First-principles data

compound, space group, system, functional, remark, result, lab value
wolframite indium orthotantalate, -, -, HSEsol, -, calculated E_g^dir 5.337 eV; orientationally averaged effective hole mass (harmonic average) 1.858 m0, -
thallium gallium ditelluride (TlGaTe2), "I4/mcm, no. 140", -, GGA-PBEsol, doubtful: the gap is so narrow that the bands may be crossed or inverted, calculated E_g^dir 0.229 eV, -
AgZn2GaO4, "I-42m, no. 121", pressure: 16 GPa, HSE, -, calculated E_g^dir 2.368 eV, -
Nb2Ru3Sn2, "R3m, no. 160", "+0.75% shear, axes [1-100] and [11-20]", HSE, -, calculated E_g^dir 1.432 eV; E(ε) − E(0) -0.619 meV/atom; tangential stress 0.810 GPa, -
CdSc2S4, R-3m, -, HSE06+D3, -, calculated E_g^dir 3.445 eV; orientationally averaged effective hole mass (harmonic average) 0.907 m0, "CdSc2S4 (spinel, Fd-3m): band gap 2.3 eV"
Ga2S3, Cm, +0.8% uniaxial strain along [001], HSE, -, calculated E_g^dir 2.611 eV, unstrained Ga2S3 (Cc): band gap 3.4 eV
C7H6N2, P21, -, HSE06+D3, -, calculated E_g^dir 4.538 eV, -
Na3Mn2BiO6, C2, +0.75% biaxial strain in the (001) plane, GGA-PBEsol, -, calculated E_g^dir 1.198 eV, -
MgSc2SnO6, P-6m2, -, r²SCAN0, -, calculated E_g^dir 3.562 eV, -
Mg2HgO3, "C2/m, no. 12", -, TM, doubtful: the gap is so narrow that the bands may be crossed or inverted, calculated E_g^dir 0.052 eV, -
RbNaAg2Te2, P-3m1, -, B3PW91, -, calculated E_g^dir 1.626 eV, -
InGa3BP5, R3m, -0.75% biaxial strain in the (11-20) plane, LDA, doubtful: the gap is so narrow that the bands may be crossed or inverted, calculated E_g^dir 0.156 eV, -